Simulation summary

| Formula | Case | Functional | Remark | Result |
|---|---|---|---|---|
| the reaction CF3C(O)2CHC(O)O* → CF3C(O)O* + CHC(O)O* on Cu(111) | - | harmonic transition-state theory on optB88-vdW//rev-vdW-DF2 | the same calculation in rev-vdW-DF2 missed its lab check on barriers | log10(kf/s⁻¹) at 200 °C 6.9; log10(kf/s⁻¹) at 300 °C 8.1; log10(kf/s⁻¹) at 400 °C 9.0; log10 of the reverse rate coefficient in s⁻¹ per surface site at 300 °C, for unit coverages of the reacting species 2.8 |
| the reaction cyclo[C(CH(CH2)2)CHCC(CH3)(O)CHCH]* + O* → cyclo[C(CH(CH2)2)CCHC(CH3)(O)CCH]* + OH* on Ru(10-15) | - | harmonic transition-state theory on optB88-vdW//rev-vdW-DF2 | the same calculation in rev-vdW-DF2 missed its lab check on barriers | 200 °C forward rate constant per site at unit coverages, log10(k/s⁻¹) -1.6; 300 °C forward rate constant per site at unit coverages, log10(k/s⁻¹) 0.9; 400 °C forward rate constant per site at unit coverages, log10(k/s⁻¹) 2.8; log10 of the reverse rate coefficient in s⁻¹ per surface site at 300 °C, for unit coverages of the reacting species 4.8 |
| the reaction CHNC* → CH* + CN* on Si-terminated IrSi(011) (axes b < a < c) | - | harmonic transition-state theory on optB88-vdW//rev-vdW-DF2 | the same calculation in rev-vdW-DF2 missed its lab check on barriers | log10(kf/s⁻¹) at 200 °C 1.9; log10(kf/s⁻¹) at 300 °C 3.8; log10(kf/s⁻¹) at 400 °C 5.2; log10 of the reverse rate coefficient in s⁻¹ per surface site at 300 °C, for unit coverages of the reacting species 6.9 |
| the reaction MoOCl4* → MoOCl3* + Cl* on Mo(110) precovered with 23.2 B per nm² | 1.12 nm² cell | harmonic transition-state theory on r2SCAN+rVV10//rev-vdW-DF2 | the same calculation in rev-vdW-DF2 missed its lab check on clean surfaces' barriers; an adsorbed state may be short-lived | log10(kf/s⁻¹) at 200 °C 9.6; log10(kf/s⁻¹) at 300 °C 10.1; log10(kf/s⁻¹) at 400 °C 10.4 |
| loss of a C atom from CCC* to the Al/Rh-terminated RhAl(110) surface, leaving C2* + C* | - | harmonic transition-state theory on RPBE//rev-vdW-DF2 | - | log10(kf/s⁻¹) at 200 °C -0.8; log10(kf/s⁻¹) at 300 °C 1.7; log10(kf/s⁻¹) at 400 °C 3.4; log10 of the reverse rate coefficient in s⁻¹ per surface site at 300 °C, for unit coverages of the reacting species 3.1 |
| *SiF2 → *SiF + *F on t-MoSi2(112) (tetragonal phase, Si-terminated) | - | harmonic transition-state theory on RPBE//rev-vdW-DF2 | the surface itself rearranges | log10(kf/s⁻¹) at 200 °C 4.9; log10(kf/s⁻¹) at 300 °C 6.2; log10(kf/s⁻¹) at 400 °C 7.1; log10 of the reverse rate coefficient in s⁻¹ per surface site at 300 °C, for unit coverages of the reacting species 4.3; log10 of the reaction probability per gas-surface collision at 300 °C -0.3 |
| breakdown of CNC(CH2)NC already adsorbed on cobalt (0001) into CH2CNC* and CN* | - | harmonic transition-state theory on RPBE//rev-vdW-DF2 | - | log10(kf/s⁻¹) at 200 °C -5.8; log10(kf/s⁻¹) at 300 °C -2.6; log10(kf/s⁻¹) at 400 °C -0.4; log10 of the reverse rate coefficient in s⁻¹ per surface site at 300 °C, for unit coverages of the reacting species 4.4 |
| CH3NH2(a) → CH3NH(a) + H(a) on the Si-terminated (110) face of Mo3Si | - | harmonic transition-state theory on rev-vdW-DF2 | this method missed its lab check on barriers | log10(kf/s⁻¹) at 200 °C 1.3; log10(kf/s⁻¹) at 300 °C 3.4; log10(kf/s⁻¹) at 400 °C 4.9; log10 of the reverse rate coefficient in s⁻¹ per surface site at 300 °C, for unit coverages of the reacting species 3.8; log10 of the reaction probability per gas-surface collision at 300 °C -3.1 |
| loss of one H atom from adsorbed CH3N(CH)CH2 to the Al/Ir-terminated IrAl(110) surface, leaving CH3N(CH)CH* and H* | - | harmonic transition-state theory on optB88-vdW//rev-vdW-DF2 | the same calculation in rev-vdW-DF2 missed its lab check on barriers | log10(kf/s⁻¹) at 200 °C 3.8; log10(kf/s⁻¹) at 300 °C 5.4; log10(kf/s⁻¹) at 400 °C 6.5; log10 of the reverse rate coefficient in s⁻¹ per surface site at 300 °C, for unit coverages of the reacting species 2.1 |
| reaction AlH(N(CH3)2)2* → Al(N(CH3)2)2* + H* on Al-terminated RuAl(100) | - | harmonic transition-state theory on RPBE//rev-vdW-DF2 | - | log10(kf/s⁻¹) at 200 °C 2.1; log10(kf/s⁻¹) at 300 °C 4.1; log10(kf/s⁻¹) at 400 °C 5.6; log10 of the reverse rate coefficient in s⁻¹ per surface site at 300 °C, for unit coverages of the reacting species 10.9; log10 of the reaction probability per gas-surface collision at 300 °C -0.1 |
| the reaction Al(N(CH3)2)2* + TaCl5* → Al(N(CH3)2)2Cl* + TaCl4* on Al-terminated Al3Ta(110) | - | harmonic transition-state theory on RPBE//rev-vdW-DF2 | a lower minimum lies just before the saddle | 200 °C forward rate constant per site at unit coverages, log10(k/s⁻¹) 9.1; 300 °C forward rate constant per site at unit coverages, log10(k/s⁻¹) 9.6; 400 °C forward rate constant per site at unit coverages, log10(k/s⁻¹) 9.9 |
| reaction HCO(a) → CO(a) + H(a) on PtSi(011), Si termination, b < a < c axis convention | - | harmonic transition-state theory on rev-vdW-DF2 | this method missed its lab check on barriers | log10(kf/s⁻¹) at 200 °C 7.8; log10(kf/s⁻¹) at 300 °C 9.0; log10(kf/s⁻¹) at 400 °C 9.9; log10 of the reverse rate coefficient in s⁻¹ per surface site at 300 °C, for unit coverages of the reacting species 6.6 |
| the reaction NO* → N* + O* on Si-terminated TaSi2(10-12) | - | harmonic transition-state theory on rev-vdW-DF2 | this method missed its lab check on barriers; the surface itself rearranges | log10(kf/s⁻¹) at 200 °C 10.1; log10(kf/s⁻¹) at 300 °C 10.7; log10(kf/s⁻¹) at 400 °C 11.0; log10 of the reverse rate coefficient in s⁻¹ per surface site at 300 °C, for unit coverages of the reacting species -18.3 |
| the reaction WCl5* + SiCl3* → WCl4* + SiCl4* on Si-terminated tetragonal WSi2(112) | - | harmonic transition-state theory on r2SCAN+rVV10//rev-vdW-DF2 | the same calculation in rev-vdW-DF2 missed its lab check on barriers; the saddle is mainly another motion than the bond's breaking; a reactant or product has no intact minimum; further bonds break past the saddle | 200 °C forward rate constant per site at unit coverages, log10(k/s⁻¹) -3.1; 300 °C forward rate constant per site at unit coverages, log10(k/s⁻¹) -0.6; 400 °C forward rate constant per site at unit coverages, log10(k/s⁻¹) 1.1 |
| CNH2* → CNH* + H* on Ni(111) | - | harmonic transition-state theory on r2SCAN+rVV10//rev-vdW-DF2 | the same calculation in rev-vdW-DF2 missed its lab check on barriers | log10(kf/s⁻¹) at 200 °C 0.1; log10(kf/s⁻¹) at 300 °C 2.2; log10(kf/s⁻¹) at 400 °C 3.7; log10 of the reverse rate coefficient in s⁻¹ per surface site at 300 °C, for unit coverages of the reacting species 1.6 |
| the reaction SiCl2I2* → SiClI2* + Cl* on Si-terminated TiSi(210) (axes b < c < a) | - | harmonic transition-state theory on r2SCAN+rVV10//rev-vdW-DF2 | the same calculation in rev-vdW-DF2 missed its lab check on barriers; an adsorbate has partly split; it probably has a faster way to split; no saddle was found on the path | log10(kf/s⁻¹) at 200 °C 10.7; log10(kf/s⁻¹) at 300 °C 11.3; log10(kf/s⁻¹) at 400 °C 11.7 |
| the reaction SiHBr2* → SiBr2* + H* on Si-terminated C49-TiSi2(021) (axes a < c < b) | - | harmonic transition-state theory on RPBE//rev-vdW-DF2 | - | log10(kf/s⁻¹) at 200 °C 8.7; log10(kf/s⁻¹) at 300 °C 9.5; log10(kf/s⁻¹) at 400 °C 10.0; log10 of the reverse rate coefficient in s⁻¹ per surface site at 300 °C, for unit coverages of the reacting species 6.5 |
| breakdown of IrO(CH2CHCHCH2) already adsorbed on iridium (211) into IrO* and CH2CHCHCH2* | - | harmonic transition-state theory on RPBE//rev-vdW-DF2 | the barrier may be far too high, as the path may not begin at the reactant's lowest pose | log10(kf/s⁻¹) at 200 °C 7.9; log10(kf/s⁻¹) at 300 °C 8.8; log10(kf/s⁻¹) at 400 °C 9.5; log10 of the reverse rate coefficient in s⁻¹ per surface site at 300 °C, for unit coverages of the reacting species -1.0 |
| Al(N(CH3)2)(C2H5)2* → Al(C2H5)2* + N(CH3)2* on Al3Sc(111) (mixed Al/Sc termination) | - | harmonic transition-state theory on RPBE//rev-vdW-DF2 | - | log10(kf/s⁻¹) at 200 °C 7.0; log10(kf/s⁻¹) at 300 °C 8.2; log10(kf/s⁻¹) at 400 °C 8.9; log10 of the reverse rate coefficient in s⁻¹ per surface site at 300 °C, for unit coverages of the reacting species 6.7; log10 of the reaction probability per gas-surface collision at 300 °C -9.4 |
| the reaction HCl* + O* → OH* + Cl* on Al-terminated Al3Ti(110) | - | harmonic transition-state theory on r2SCAN+rVV10//rev-vdW-DF2 | the same calculation in rev-vdW-DF2 missed its lab check on barriers; a lower minimum lies just before the saddle; no saddle was found on the path | 200 °C forward rate constant per site at unit coverages, log10(k/s⁻¹) 13.0; 300 °C forward rate constant per site at unit coverages, log10(k/s⁻¹) 13.1; 400 °C forward rate constant per site at unit coverages, log10(k/s⁻¹) 13.0 |
| Ta(NH3)F2* decomposition to TaF2* and NH3* over the N-terminated (10-11) facet of epsilon-TaN | - | harmonic transition-state theory on r2SCAN+rVV10//rev-vdW-DF2 | the same calculation in rev-vdW-DF2 missed its lab check on barriers; the barrier may be too low, as DFT didn't follow the whole path | log10(kf/s⁻¹) at 200 °C 8.2; log10(kf/s⁻¹) at 300 °C 9.0; log10(kf/s⁻¹) at 400 °C 9.5; log10 of the reverse rate coefficient in s⁻¹ per surface site at 300 °C, for unit coverages of the reacting species 4.8 |
| cyclo[C(CH)CHCHCHCH]* + * → cyclo[C(C)CHCHCHCH]* + H* over Rh(211) | - | harmonic transition-state theory on optB88-vdW//rev-vdW-DF2 | the same calculation in rev-vdW-DF2 missed its lab check on barriers | log10(kf/s⁻¹) at 200 °C 11.3; log10(kf/s⁻¹) at 300 °C 11.6; log10(kf/s⁻¹) at 400 °C 11.8; log10 of the reverse rate coefficient in s⁻¹ per surface site at 300 °C, for unit coverages of the reacting species 7.4 |
| SiI3(a) → SiI2(a) + I(a) on the Si-terminated (10-12) face of NbSi2 | - | harmonic transition-state theory on optB88-vdW//rev-vdW-DF2 | the same calculation in rev-vdW-DF2 missed its lab check on barriers | log10(kf/s⁻¹) at 200 °C 11.8; log10(kf/s⁻¹) at 300 °C 11.9; log10(kf/s⁻¹) at 400 °C 12.0 |
| CH3CCH* + O* → CH2CCH* + OH* step on the (110) surface of W | - | harmonic transition-state theory on rev-vdW-DF2 | this method missed its lab check on barriers | 200 °C forward rate constant per site at unit coverages, log10(k/s⁻¹) -4.2; 300 °C forward rate constant per site at unit coverages, log10(k/s⁻¹) -1.2; 400 °C forward rate constant per site at unit coverages, log10(k/s⁻¹) 0.8; log10 of the reverse rate coefficient in s⁻¹ per surface site at 300 °C, for unit coverages of the reacting species 10.7 |
| the reaction CHCC* → CH* + C2* on Si-terminated NiSi2(111) | - | harmonic transition-state theory on r2SCAN+rVV10//rev-vdW-DF2 | the same calculation in rev-vdW-DF2 missed its lab check on barriers; the surface itself rearranges; a much lower path may exist | log10(kf/s⁻¹) at 200 °C -8.9; log10(kf/s⁻¹) at 300 °C -5.1; log10(kf/s⁻¹) at 400 °C -2.4; log10 of the reverse rate coefficient in s⁻¹ per surface site at 300 °C, for unit coverages of the reacting species 4.3 |
| reaction Ru(tmm)(CO)3* → Ru(tmm)(CO)2* + CO* on Ru/Si-terminated CsCl-type RuSi(110) | tmm: trimethylenemethane | harmonic transition-state theory on optB88-vdW//rev-vdW-DF2 | the same calculation in rev-vdW-DF2 missed its lab check on barriers; the saddle is mainly another motion than the bond's breaking | log10(kf/s⁻¹) at 200 °C 2.9; log10(kf/s⁻¹) at 300 °C 4.4; log10(kf/s⁻¹) at 400 °C 5.4; log10 of the reverse rate coefficient in s⁻¹ per surface site at 300 °C, for unit coverages of the reacting species -13.8; log10 of the reaction probability per gas-surface collision at 300 °C -7.7 |
| the reaction AlH2(Cp)* → AlH(Cp)* + H* on Al-terminated θ-CuAl2(001) | - | harmonic transition-state theory on r2SCAN+rVV10//rev-vdW-DF2 | the same calculation in rev-vdW-DF2 missed its lab check on barriers; the saddle is mainly another motion than the bond's breaking | log10(kf/s⁻¹) at 200 °C 6.6; log10(kf/s⁻¹) at 300 °C 7.8; log10(kf/s⁻¹) at 400 °C 8.6; log10 of the reverse rate coefficient in s⁻¹ per surface site at 300 °C, for unit coverages of the reacting species 10.2; log10 of the reaction probability per gas-surface collision at 300 °C 0.0 |
| loss of a C atom from CCCC* to the Al/Co-terminated CoAl(110) surface, leaving CCC* + C* | - | harmonic transition-state theory on r2SCAN+rVV10//rev-vdW-DF2 | the same calculation in rev-vdW-DF2 missed its lab check on barriers; the slab's lower magnetic state isn't used | log10(kf/s⁻¹) at 200 °C -3.4; log10(kf/s⁻¹) at 300 °C -0.5; log10(kf/s⁻¹) at 400 °C 1.5 |
| reaction Ti(CH3CH(CH3)O)4(NH3)* → Ti(CH3CH(CH3)O)4* + NH3* on N/Ti-terminated TiN(100) | - | harmonic transition-state theory on rev-vdW-DF2 | this method missed its lab check on barriers; no saddle was found on the path | log10(kf/s⁻¹) at 200 °C 13.0; log10(kf/s⁻¹) at 300 °C 13.1; log10(kf/s⁻¹) at 400 °C 13.1; log10 of the reverse rate coefficient in s⁻¹ per surface site at 300 °C, for unit coverages of the reacting species 8.5 |
| the reaction CH2CO* → CH2* + CO* on Si-terminated CoSi2(111) | - | harmonic transition-state theory on rev-vdW-DF2 | this method missed its lab check on barriers | log10(kf/s⁻¹) at 200 °C 2.2; log10(kf/s⁻¹) at 300 °C 4.3; log10(kf/s⁻¹) at 400 °C 5.7; log10 of the reverse rate coefficient in s⁻¹ per surface site at 300 °C, for unit coverages of the reacting species 1.5; log10 of the reaction probability per gas-surface collision at 300 °C -0.1 |
| SiH3SiH2SiH2* dissociation into SiH2SiH2* and SiH3* on the Co/Si-terminated CoSi(100) surface | - | harmonic transition-state theory on RPBE//rev-vdW-DF2 | an adsorbate has partly split | log10(kf/s⁻¹) at 200 °C 8.1; log10(kf/s⁻¹) at 300 °C 8.9; log10(kf/s⁻¹) at 400 °C 9.5 |
| the reaction Ni(PF3)4* → Ni(PF3)3* + PF3* on Ni-terminated δ-Ni2Si(100) (axes b < a < c) | - | harmonic transition-state theory on optB88-vdW//rev-vdW-DF2 | the same calculation in rev-vdW-DF2 missed its lab check on barriers; the barrier may be too low, as DFT didn't follow the whole path; no saddle, as the path falls straight to the products; a reactant or product has no intact minimum | log10(kf/s⁻¹) at 200 °C 11.0; log10(kf/s⁻¹) at 300 °C 11.0; log10(kf/s⁻¹) at 400 °C 11.1; log10 of the reaction probability per gas-surface collision at 300 °C -0.5 |